Computed values

Calculations on LuAlO3 (space group R3c) with MACE-MPA-0 (machine-learned potential) yield a volume per atom of 10.2 Å³/atom.
With PBE+D3, we obtain for the trigonal In2GaAs3 (11-20) surface (space group P3m1, #156) (4.2 Å film) an E_vac − E_VBM of 5.09 eV.
With PET-OMAD-S (machine-learned potential), we obtain for the fluorite-type BaCl2 (110) surface (7.7 Å film) a γ_surf of 0.28 J/m2.
Calculations on Ba2TiSnO6 (space group P4/mmm) with MACE-MPA-0+D3(BJ) (machine-learned potential) yield a volume per atom of 13.6 Å³/atom.
With DFT (r2SCAN), we obtain for a freestanding sheet of rhombohedral BiSbTe3 (space group R3m, #160) (2 layers) (remark: doubtful) an E_vac − E_CBM of 4.22 eV.
With hybrid DFT (HSE06), we obtain for a (001)-oriented film of SnO2 (about 8 Å thick, with V for the outermost Sn) a calculated band gap of 3.21 eV.
With DFT-PBEsol, we obtain for orthorhombic ordered AlTa0.75Nb0.25O4 (space group Immm, #71) a volume per atom of 10.3 Å³/atom.
Calculations on a freestanding sheet of trigonal ordered In0.5Ga0.5S (space group P-3m1, #164) (1 layer) with DFT (LDA) (remark: doubtful) yield an E_vac − E_VBM of 6.72 eV.
With HSE06@PBE, we obtain for the tetragonal Ba2ZrS4 (100) surface (space group I4/mmm, #139) (12.3 Å film) a calculated band gap of 1.89 eV.
Calculations on the (11-20) surface of InAlPAs (space group R3m) (10.3 Å film) with HSE06@PBE yield an E_vac − E_CBM of 4.01 eV.
With revPBE+D3, we obtain for cubic ordered Zn0.5Cd0.5In2O4 (space group F-43m, #216) (remark: doubtful: it includes the strain energy of another functional's geometry) a ΔEf of -1.50 eV atom⁻¹.
Calculations on Se substituting for P (next to 2 Ga and 2 In) in In3GaP4 (space group Amm2) (12.5% Se) with DFT (r2SCAN) yield a lattice parameter a of 4.189 Å, a b-axis lattice constant of 8.214 Å, a lattice constant c of 11.68 Å, a doped-site bond distance d_avg, averaged over the 4 nearest neighbours of 2.662 Å and an atomic volume change ΔΩ/Ω0 of 3.245 %.
With WC, we obtain for the 2H-Ge (10-10) surface (17.3 Å film, hydrogen-capped) a calculated minimum direct energy gap of 0.479 eV.
With DFT (r2SCAN), we obtain for a vanadium atom occupying a Mo lattice site (site 1 of 3) in orthorhombic Mo5B6 (space group Cmmm, #65) (10% V) a D(E) averaged from about 0.4 eV below to about 0.4 eV above EF of 0.375 states/eV per atom.
Calculations on a freestanding sheet of rhombohedral Bi2Te2Se (space group R3m, #160) (1 layer) with DFT (r2SCAN) (remark: doubtful) yield an E_vac − E_VBM of 5.55 eV.
With DFT (LDA), we obtain for the zinc-blende Si0.5Ge0.5 (110) surface (6.0 Å film, hydrogen-capped) an E_vac − E_VBM of 4.52 eV.